Simulation summary

r²SCAN molecular dynamics predicts that the recoil ejection of Si from the surface of bare α-quartz SiO2(0001), closed by siloxane bridges (kick along the outward normal to the Si atom, which has 4 Si-O bonds to the surface and lies 0.63 Å below the highest atom, 1.44 nm² cell at 0 K, one trajectory after a recoil of 26.31 eV) has a greatest force pulling the Si back of 9.25 eV/Å, a rise of the Si at the greatest force of 1.79 Å, an angle of its flight from the normal (as the Si comes clear) of 7 degrees, a kinetic energy of its lateral motion (as the Si comes clear) of 0.02 eV, a kinetic energy of the slab (as the Si comes clear) of 2.02 eV and a largest displacement in the slab (as the Si comes clear) of 1.22 Å. r²SCAN molecular dynamics predicts that the recoil ejection of Si from the surface of bare Si(100), with buckled dimers (p(2×2)) (kick 25° from the outward normal at a random open azimuth to the Si atom, which has 3 Si-Si bonds to the surface and is outermost, 1.18 nm² cell at 0 K, one trajectory after a recoil of 9.555 eV) has a greatest force pulling the Si back of 3.30 eV/Å, a rise of the Si at the greatest force of 1.21 Å, an angle of its flight from the normal (as the Si comes clear) of 66 degrees, a kinetic energy of its lateral motion (as the Si comes clear) of 1.70 eV, a kinetic energy of the slab (as the Si comes clear) of 0.51 eV and a largest displacement in the slab (as the Si comes clear) of 1.17 Å.